Simulation summary

Zr<sub>2</sub>Ni (I4/mcm), at 6 GPa
functional: PET-OMAD-S (machine-learned potential)
remark: without LO-TO splitting
highest Γ-point phonon frequency: 258 cm^-1

La<sub>2</sub>ScTiO<sub>6</sub> (P4/mmm), on the lattice of La2ScAlO6
functional: GGA-PBE
mean nearest-neighbour distance: 2.119 Å
average Ti-site bond length (6 nearest neighbors): 1.957 Å

VTa (R-3m)
functional: DFT-LDA
remark: doubtful: it relaxed to a cell whose proportions differ from the given one's by over 8%
average volume per atom: 15.4 Å³/atom

Sc<sub>5</sub>PtSb<sub>3</sub> (P6<sub>3</sub>/mcm), +1.5% biaxial strain in the (0001) plane
functional: GGA-PBE
perpendicular strain ε<sub>⊥</sub> along the (0001) normal: -0.936 %

GaSc<sub>2</sub>N<sub>3</sub> (P3m1)
functional: GGA-PBE
density: 4.099 g cm⁻³
mean nearest-neighbour distance: 2.038 Å
lattice parameter a: 3.459 Å
c: 15.76 Å
average Sc-site bond length (4 nearest neighbors): 2.091 Å

ordered Mg<sub>0.5</sub>Zn<sub>0.5</sub>GeO<sub>3</sub> (R3)
functional: PW91
m<sub>e</sub>*: 0.29 m0

ordered Sc<sub>0.5</sub>Al<sub>0.5</sub>N (P3m1), on the lattice of GaAlN2
functional: HSE06 hybrid DFT
computed VBM–CBM gap: 4.11 eV

CuRuRhNiAl<sub>4</sub> (Pmm2), +1.5% shear strain between [100] and [010]
functional: GGA-PBEsol
computed VBM–CBM gap: 0.00 eV

Pb<sub>3</sub>HfNb<sub>2</sub>O<sub>9</sub> (Cmmm), -3% biaxial strain in the (001) plane
functional: r2SCAN meta-GGA
average DOS within approximately ±0.4 eV of the Fermi level: 0.291 states/eV per atom

KLaGeO<sub>4</sub> (P4/nmm)
functional: MACE-MPA-0 (machine-learned potential)
Voigt–Reuss–Hill shear modulus: 54.09 GPa
Hill-averaged Young's modulus: 137.4 GPa
second-order elastic constant C<sub>11</sub>: 180.8 GPa
second-order elastic constant C<sub>12</sub>: 72.08 GPa
second-order elastic constant C<sub>13</sub>: 65.44 GPa
second-order elastic constant C<sub>33</sub>: 137.3 GPa

Pb<sub>2</sub>Si<sub>4</sub>C<sub>3</sub>Ge<sub>3</sub> (P3m1)
functional: PET-OMAD-S (machine-learned potential)
bulk elastic modulus: 90 GPa

ZrSi<sub>4</sub>C<sub>5</sub> (I-4)
functional: PET-MAD-S 1.6 (machine-learned potential)
heat of formation: -0.20 eV per atom

Sn3SiGe2N6 (C2/m)
functional: r2SCAN meta-GGA
average Sn-site bond length (6 nearest neighbors): 2.711 Å

SrCaTiSnO<sub>6</sub> (I-4), -1% biaxial strain in the (100) plane
functional: rigid-ion Morse (force field)
energy difference ΔE with respect to the unstrained lattice: 2.562 meV/atom
mean biaxial stress (tension positive): -3.384 GPa

BiAs5Se2Te7, sheet, on the lattice of BiSb5Se2Te7
functional: r2SCAN meta-GGA
EA: 5.02 eV

GeZr<sub>2</sub>TiO<sub>8</sub> (Pmm2), on the lattice of HfZr2TiO8
functional: GGA-PBE
remark: doubtful
hole conductivity effective mass (directional harmonic mean): 1.598 m0

MgCdSSe (P3m1)
functional: GGA-PBEsol
lowest ω<sub>opt</sub>(Γ) (< 0 if imaginary): 47.73 cm^-1
direction-averaged optical dielectric constant: 5.426

PtPd<sub>3</sub>CuAl<sub>3</sub> (P4mm), -3.6% biaxial strain in the (100) plane, other dimensions held
functional: r2SCAN meta-GGA
mean nearest-neighbour distance: 2.547 Å
smallest first-neighbour distance of platinum: 2.530 Å
longest center-to-vertex distance in the Pt coordination polyhedron: 3.026 Å

vanadium(IV) selenide (VSe<sub>2</sub>) (P-3m1), +2.25% biaxial strain in the (0001) plane, other dimensions held
functional: PBE+D3(BJ)
average DOS within approximately ±0.4 eV of the Fermi level: 0.651 states/eV per atom
largest local spin magnetic moment μ<sub>spin</sub>: 0.633 Bohr magnetons
energy difference ΔE with respect to the unstrained lattice: 7.855 meV/atom
mean biaxial stress (tension positive): 2.999 GPa

TiWN2 (P-6m2), at 4 GPa
functional: GGA-PBEsol
lowest ω<sub>opt</sub>(Γ) (< 0 if imaginary): 169.3 cm^-1

Lu<sub>2</sub>Ge<sub>2</sub>O<sub>5</sub> (P-3m1), at 4 GPa
functional: SevenNet-l3i5 (machine-learned potential)
average volume per atom: 13.6 Å³/atom

TiMoSi<sub>2</sub> (Pmm2)
functional: r2SCAN meta-GGA
heat of formation: -0.36 eV per atom

ordered ZnS<sub>0.5</sub>Se<sub>0.5</sub> (P3m1), -3.6% biaxial strain in the (0001) plane
functional: r2SCAN meta-GGA
m<sub>e</sub>*: 0.17 m0

CoZnO2 (Cm), -0.75% biaxial strain in the (001) plane
functional: PBE+U
largest local spin magnetic moment μ<sub>spin</sub>: 2.517 Bohr magnetons